DFT results

formula; space group; system; theory; result
SrMn2Sb2; P-3m1; Ge atom occupying a Sb lattice site (Ge_{Sb}), 1 in 12; r2SCAN; "unit-cell parameter a 4.540 Å; length of lattice vector c 7.779 Å; average distance from the dopant site to its 4 nearest neighbors 2.596 Å; relative variation of the volume per atom -1.762 %"
Pd5Si; Cmcm; Sb atom occupying a Si lattice site (Sb_{Si}), 1 in 6; r2SCAN; "unit-cell parameter a 2.925 Å; lattice parameter b 15.84 Å; length of lattice vector c 7.705 Å; average distance from the dopant site to its 8 nearest neighbors 2.620 Å; relative variation of the volume per atom 1.903 %"
AuAsS4; P-1; -; r2SCAN+D3(BJ); "unit-cell parameter a 5.783 Å; lattice parameter b 7.122 Å; length of lattice vector c 8.033 Å"
PdNi2B; Cmcm; -; r2SCAN; "unit-cell parameter a 2.953 Å; lattice parameter b 8.326 Å; length of lattice vector c 6.681 Å; theoretical density 9.487 g/cm^3; average nearest-neighbor distance 2.087 Å; closest atom–atom distance 2.029 Å"